DFT results

r²SCAN predicts that a defect pair of hydrogen at an interstitial site and lithium substituting for beryllium in wurtzite beryllium oxide (charge 0) (remark: such values missed their lab check, which had only other elements; functionals differ on Be's initial-state shifts) has an initial-state Be 1s binding-energy shift from the perfect crystal (mean over 2 atoms 2.8 Å from the defect's centre, the highest in value of 3 sorts there) of 0.28 eV.